Calculated properties

Q: What does DFT-r2SCAN give for the (001) surface plane of PtNi3 (#47) (terminated by Ni over Pt)?
A: The work function is 4.36 eV.

Task: estimate the DFT-r2SCAN result for the (10-11) surface plane of Ga3Pd2Y (#191) (terminated by Pd over Ga).
Answer: work function 4.39 eV

Task: estimate the DFT-r2SCAN result for the (111) surface plane of Heusler GaMnRu2 (#225) (terminated by half a plane of Ru over Ga).
Answer: work function 4.55 eV

Q: What does DFT-r2SCAN give for the (101) surface plane of AlIr4Sr2Si3 (#115) (terminated by half a plane of Sr over IrAl)?
A: The work function is 2.91 eV.